DFT results

Zr2Ni2GaSb [I-42d] by r2SCAN -> polaron-renormalized hole effective mass 1.4 mₑ
W2MoSe6 [P3m1] by r²SCAN+rVV10 and r²SCAN -> polaron-renormalized hole effective mass 1.1 mₑ
BiGa3(BO3)4 [R32] by r2SCAN -> polaron-renormalized hole effective mass 8.0 mₑ
ordered In0.875Al0.125P [F-43m] by r²SCAN+rVV10 and r²SCAN -> polaron-renormalized hole effective mass 0.55 mₑ
ZnBeSe2 [Pmc21] by r2SCAN -> polaron-renormalized hole effective mass 0.69 mₑ
MgZnCo4S8 [F-43m] by r2SCAN -> polaron-renormalized hole effective mass 3.0 mₑ
AgSbS3 [R-3] by r²SCAN+rVV10 and r²SCAN -> polaron-renormalized hole effective mass 0.90 mₑ
Ag2In2Se3S [C2] by r²SCAN+rVV10 and r²SCAN -> polaron-renormalized hole effective mass 0.39 mₑ
Zr2Pt2GaBi [I-42d] by r2SCAN -> polaron-renormalized hole effective mass 1.2 mₑ
Cs2Ba3Cu2Sb2S10 [C2/m] by r²SCAN+rVV10 and r²SCAN -> polaron-renormalized hole effective mass 9.7 mₑ
CuInGa4Se8 [P-42m] by r²SCAN+rVV10 and r²SCAN -> polaron-renormalized hole effective mass 1.5 mₑ
Zn3Te2Se [Cc] by r²SCAN+rVV10 and r²SCAN -> polaron-renormalized hole effective mass 0.52 mₑ
Mg2ZnTe3 [Cc] by r²SCAN+rVV10 and r²SCAN -> polaron-renormalized hole effective mass 0.90 mₑ
M-yttrium tantalate [C2/c] by r2SCAN -> polaron-renormalized hole effective mass 7.4 mₑ
Zn5In2Te8 [I-4m2] by r²SCAN+rVV10 and r²SCAN -> polaron-renormalized hole effective mass 0.54 mₑ
zircon-type ZrSiO4 by r2SCAN -> polaron-renormalized hole effective mass 8.0 mₑ